DFT results

r2SCAN gives AgRbCs2F6 (Fm-3m) (remark: doubtful: a missing or small moment may come from starting with too little spin, or none) a near-Fermi-level density of states (DOS, window half-width ≈ 0.2 eV) of 0.998 states/eV per atom. vdW-DF3-opt2 gives Pd3Se2 (Cmcm) a near-Fermi-level density of states (DOS, window half-width ≈ 0.2 eV) of 0.614 states/eV per atom. r2SCAN-L gives Al3Ga2PdZn3 (P-62m) (remark: doubtful) a near-Fermi-level density of states (DOS, window half-width ≈ 0.2 eV) of 0.341 states/eV per atom. SG4 gives Pd2Ge (P4/nmm) a near-Fermi-level density of states (DOS, window half-width ≈ 0.2 eV) of 0.178 states/eV per atom.